crystal, space group, theory, formation energy [eV/atom]
V₃AsN, Cmcm, r2SCAN, -0.86